Calculated properties

Compound & Space group & Case & Functional & Result \\
\hline
KNaPdS2 & Cmc21 & - & DFT (PBEsol) & mean electron mass 0.70 m_e \\
Rh$_3$GeBi$_2$(100) surface & Cmc2$_1$, no. 36 & 5.8 Å thick layer & DFT (r2SCAN) & calculated band gap 0.0 eV \\